Task: estimate the DFT (LDA) result for Ca2ScRuO6 (Fm-3m) (remark: not the ground state).
Answer: D(E) averaged from about 0.2 eV below to about 0.2 eV above EF 0.505 states/eV per atom, spin polarization around the Fermi energy 5.10 % and maximum site-projected spin moment 0.718 μB

Q: What does BLYP give for Mg3TaPd4 (P4/mmm) (at the lattice parameters of Mg3HfPd4)?
A: The D(E) averaged from about 0.2 eV below to about 0.2 eV above EF is 0.643 states/eV per atom.